We ran r2SCAN on R-Nb<sub>2</sub>O<sub>5</sub> (-1% uniaxial strain along [001]) and found that its lattice parameter along the a axis is 12.93 angstrom, its lattice parameter b is 3.826 angstrom, its unit cell dimension c is 3.943 angstrom, its ρ<sub>calc</sub> is 4.525 g/cc, its average nearest-neighbour interatomic distance is 1.858 angstrom and its d<sub>min</sub>(Nb–first shell) is 1.781 angstrom. In the lab, unstrained Nb2O5 (phase not stated) shows a density of 4.47 g/cm³.